r2SCAN meta-GGA predicts that an O vacancy in the interface region of SiO2 on Si(001), model 2 (1.4 Å into the Si from interface 1, total charge +1, reaction: Si-H-Si → Si-Si + H on a nearby anion) (remark: one path at one site in one model; not checked against measurements) has an activation barrier in the forward direction of 1.69 eV, an E_a,rev of 1.03 eV and a reaction energy ΔE_r (E_FS − E_IS) of 0.66 eV.
RPBE gives a Ge dangling bond (backed by three Ge) near the interface of SiO2 on Ge(001) (0.7 Å into the Ge from interface 1, total charge 0, reaction: Ge• + H2 → Ge-H + H) (remark: one path at one site in one model; not checked against measurements) an activation barrier in the forward direction of 1.84 eV, an E_a,rev of 0.12 eV and a reaction energy ΔE_r (E_FS − E_IS) of 1.72 eV.